DFT results

formula, symmetry, case, method, remark, result
orthorhombic FeSc2TaS6, "F222, No. 22", -, r2SCAN+rVV10, -, largest atomic moment 3.56 μB; magnetisation 0.00 T; size of the spin polarisation at Fermi level 0.00 %; lead of parallel spins over the best other order -9 meV per magnetic atom
orthorhombic MgTi5Cr6Ge6, "Amm2, No. 38", (120) surface plane, DFT (r2SCAN), -, surface energy 1.72 J/m2
β-Ga2Se3, "Cc, No. 9", -, r2SCANh, -, net moment 0.00 μB/atom
orthorhombic SrBC2, "Pnma, No. 62", -, r2SCAN+rVV10, -, shear modulus 49 GPa; Young's modulus 125 GPa
YIr2In, Fm-3m, -, DFT (r2SCAN), -, net moment 0.00 μB/atom
MnTi2GeO6, P-3, -, r2SCAN+U, -, calculated band gap 2.16 eV
trigonal CuHg3AlO5, "P-3m1, No. 164", -, r2SCAN+rVV10, -, volume 13.8 Å³/atom
hexagonal Ag2RhHfO5, "P63mc, No. 186", -, DFT (r2SCAN), the magnetic order is undecided, net moment 0.11 μB/atom
orthorhombic CoNi4Pt, "Cmmm, No. 65", (131) surface plane, DFT (r2SCAN), -, surface energy 1.97 J/m2
orthorhombic Au4Bi2S, "Cmcm, No. 63", -, r2SCAN+rVV10, -, density 13.22 g/cm³; energy above competing phases 125 meV/atom; cohesive energy 3.33 eV/atom; states at Fermi level 0.34 per eV per atom
cubic LiNbFeGa, "F-43m, No. 216", -, DFT (PBEsol), -, net moment 0.22 μB/atom
tetragonal CaMnSeO4, "P4/mmm, No. 123", -, r2SCAN+U, -, largest atomic moment 3.99 μB; magnetisation 0.00 T; lead of parallel spins over the best other order -67 meV per magnetic atom
orthorhombic Ni3O4, "Cmmm, No. 65", -, DFT (r2SCAN), -, largest atomic moment 1.58 μB; magnetisation 0.00 T; lead of parallel spins over the best other order -171 meV per magnetic atom
monoclinic Fe2PdS4, "C2/m, No. 12", -, r2SCAN+rVV10, -, volume 16.3 Å³/atom
monoclinic CuNiF8, "C2/c, No. 15", -, DFT (r2SCAN), -, bulk modulus 41 GPa
monoclinic Mn3FeB16, "P2/m, No. 10", -, the RPA on the volume (on r2SCAN's orbitals), -, volume by the RPA 7.27 Å³ per atom